Simulation summary

Sc5Ge2 (C2/c), (31-1) surface
functional: r2SCAN+rVV10
surface energy per unit area: 1.5 J m⁻²